WMo$_{2}$Fe$_{3}$Ge$_{3}$ (P3m1); HSE06; calculated least direct gap 0.84 eV; calculated band gap with spin-orbit coupling 0.61 eV
CaPbBi$_{2}$Mn$_{4}$Al$_{2}$O$_{16}$ (Pm); r2SCAN+U+rVV10; shear modulus 53 GPa; Young's modulus 136 GPa
Ag$_{4}$SnGe$_{3}$P$_{4}$H$_{12}$I$_{8}$Br$_{4}$ (P1), carriers: holes; HSE06 with spin-orbit coupling where it matters, at 300 K; density-of-states mass of the holes in HSE06 0.57 mₑ
KCuSnTe2 (Pnma), (101) surface; r2SCAN+rVV10; surface energy 0.24 J/m2
NaSr7Ir4Ta4O24 (P1), neutral O vacancy, O-rich; r2SCAN; formation energy 4.40 eV
WCoB (Pnma); r2SCAN; shear modulus 214 GPa; Young's modulus 536 GPa
MgZn$_{2}$Be$_{3}$Te$_{6}$ (I$\bar{4}$2d); r2SCAN+rVV10; volume 25.9 Å³/atom
Ca$_{4}$SnAs$_{4}$ (P$\bar{4}$2$_{1}$c); HSE06; calculated band gap 1.33 eV